DFT results

Within HSE, a C substitutional on O (C_O) in alpha-aluminium oxide (charge +1, spin 1/2, about C1 symmetry, nucleus: Al with 5 O at 1.81 to 2.06 Å, 2.41 Å from the atom with the most spin) (remark: this charge is never the stable one) is found to have a ²⁷Al quadrupolar coupling constant of 5.86 MHz, an asymmetry parameter of the electric-field-gradient (EFG) tensor of 0.74, a N↑ − N↓ in the atom's Voronoi cell of 0.040 electrons, a spin-up minus spin-down s occupation in the atom's PAW sphere of 0.001 electrons, a PAW-sphere p spin population of the atom of 0.008 electrons and a d-orbital spin population in the atom's PAW sphere of 0.007 electrons.

A defect pair of a N vacancy defect and H at an interstitial site (Vac_N–H_i) in AlN (aluminum nitride) (charge +1, spin 1/2, about C1 symmetry, nucleus: Al with 1 H at 1.76 Å and 3 N at 1.84 to 1.88 Å, 3.37 Å from the atom with the most spin) was studied in r2SCAN on HSE06 geometries (remark: this charge is never the stable one), where its ²⁷Al quadrupolar coupling constant equals 16.1 MHz and its N↑ − N↓ in the atom's Voronoi cell equals 0.011 electrons.